α-cristobalite SiO2(101) with 4.9 single silanols per nm², band of the skeletal bend at CH bonded to two C and Ru (mixed with the bend of CH bonded to two C and Ru; skeletal bend at Ru bonded to five C and two O; the higher in wavenumber of 2 such; one mode per cell) at the reacting site before the step O-Ru(C5H5)* + H2O + H2O → O-Ru(OH)* + CpH + H2O (earlier: RuCp2 binds at O-H and loses Cp as CpH), 1.6 nm² cell by rev-vdW-DF2 (remark: such values missed their lab check in r2SCAN+rVV10) => harmonic wavenumber 799 cm-1